Computed values

## Hf2Zr2C3 (P-1, triclinic), neutral Zr-on-Hf antisite, 28-atom cell, chemical potentials of the pure elements
MACE-MPA-0 (machine-learned potential) results
formation energy: 0.2 eV

## KMgAuSe2 (P2/c, monoclinic), neutral interstitial O, 30-atom cell, chemical potentials of the pure elements
DFT (PBEsol) results
remark: doubtful: it relaxed to a cell whose proportions differ from the given one's by over 8%
formation energy: -1.1 eV

## Zr4NiCu (P4/mcc, tetragonal), neutral Cu monovacancy, 24-atom cell, chemical potentials of the pure elements
DFT (PBEsol) results
formation energy: 1.3 eV

## Hf4O (R-3, rhombohedral), neutral O monovacancy (site 1 of 2), O-rich limit, 30-atom supercell
BEEF-vdW results
remark: doubtful: it includes the strain energy of another functional's geometry
formation energy: 5.2 eV